First-principles data

At the r2SCAN, Reuss's bound at 300 K level, Tm6Zn23 in Fm-3m, cubic shows a r2SCAN-calculated K_Reuss at room temperature of 83.5 GPa. At the r2SCAN, Reuss's bound at 300 K level, Na2AgP in Cmcm shows a r2SCAN-calculated K_Reuss at room temperature of 31 GPa. According to r2SCAN, Reuss's bound at 300 K, Tm2Ir5B4 in Fmmm has a r2SCAN-calculated K_Reuss at room temperature of 227.1 GPa. According to r2SCAN, Reuss's bound at 300 K, TlSe-type KInS2 in I4/mcm has a r2SCAN-calculated K_Reuss at room temperature of 23 GPa. According to r2SCAN, Reuss's bound at 300 K, ZrBeSi in I41md, tetragonal has a r2SCAN-calculated K_Reuss at room temperature of 138.2 GPa. According to r2SCAN, Reuss's bound at 300 K, Cu6P2S in I4/mmm, tetragonal has a r2SCAN-calculated K_Reuss at room temperature of 106.3 GPa. According to r2SCAN, Reuss's bound at 300 K, CaPb3Te4 in Pm-3m, cubic has a r2SCAN-calculated K_Reuss at room temperature of 39 GPa. At the r2SCAN, Reuss's bound at 300 K level, ThOsBN in P4/nmm, tetragonal shows a r2SCAN-calculated K_Reuss at room temperature of 230.1 GPa.